{"formula": "Ta₂FeCo₃Al₂(221) surface", "sg": "Pn-3m", "xc": "r2SCAN", "γ_surf [J m-2]": 3.0}
{"formula": "Rh₁₂Pt₂As₇(10-10) surface", "sg": "R-3", "xc": "r2SCAN", "γ_surf [J m-2]": 1.6}